Simulation summary

Compound & Space group & Case & Functional & Remark & Result \\
\hline
IrTi & Cmmm, orthorhombic & +0.75% biaxial strain in the (001) plane & MACE-MPA-0 (machine-learned potential) & - & lowest optical phonon at the zone centre (negative if imaginary) 79.75 cm⁻¹ \\
KB3S5 & P1, triclinic & +2.4% uniaxial strain along [010], other dimensions held & MACE-MPA-0 (machine-learned potential) & - & lowest optical phonon at the zone centre (negative if imaginary) 61.28 cm⁻¹ \\
lithium indium ditelluride & P-3m1, trigonal & at 2 GPa & PBE0+SOC & - & lowest optical phonon at the zone centre (negative if imaginary) 90.72 cm⁻¹ \\
Sn2Si3Se6 & C2 & - & PET-MAD-S 1.6 (machine-learned potential) & - & lowest optical phonon at the zone centre (negative if imaginary) -65.86 cm⁻¹ \\
Ba4As & Pm-3m, cubic & - & PBEsol & - & lowest optical phonon at the zone centre (negative if imaginary) 21.63 cm⁻¹ \\
EuMn2P2 & P-3m1 & on the lattice of EuMn2As2 & r²SCAN & doubtful & lowest optical phonon at the zone centre (negative if imaginary) 89.47 cm⁻¹ \\
Ta2CdCl6 & C2/m & - & HSE06+D3(BJ) & - & lowest optical phonon at the zone centre (negative if imaginary) 10.95 cm⁻¹ \\
MoNbSi & P-62m, hexagonal & - & HSE06 & - & lowest optical phonon at the zone centre (negative if imaginary) 130.6 cm⁻¹ \\
wurtzite gallium(III) arsenide & P63mc, hexagonal & - & r²SCAN & - & lowest optical phonon at the zone centre (negative if imaginary) 60.83 cm⁻¹ \\
Ga2ZnSc & R-3m, rhombohedral & - & PBEsol & - & lowest optical phonon at the zone centre (negative if imaginary) 87.41 cm⁻¹ \\
Y2B & R-3m, rhombohedral & - & r²SCAN & - & lowest optical phonon at the zone centre (negative if imaginary) 117.2 cm⁻¹ \\
CdBeSe2 & Cm, monoclinic & - & PBEsol & - & lowest optical phonon at the zone centre (negative if imaginary) 38.09 cm⁻¹; mean electronic relative permittivity 7.017; long-wavelength refractive index (mean over directions) 2.649 \\
PbRb2Sb2 & Ibam, orthorhombic & on the lattice of Cs2PbSb2 & HSE06 & - & lowest optical phonon at the zone centre (negative if imaginary) 29.32 cm⁻¹ \\
Ca2OS & R-3m & - & PBEsol & - & lowest optical phonon at the zone centre (negative if imaginary) 164.3 cm⁻¹; mean electronic relative permittivity 4.831; long-wavelength refractive index (mean over directions) 2.198; birefringence (extraordinary less ordinary index) -0.036 \\
MgAg2SnSe4 & P-42m & - & SevenNet-l3i5 (machine-learned potential) & - & lowest optical phonon at the zone centre (negative if imaginary) 21.09 cm⁻¹ \\
famatinite In0.25Ga0.75As & - & at 6 GPa & PBEsol & - & lowest optical phonon at the zone centre (negative if imaginary) 52.14 cm⁻¹ \\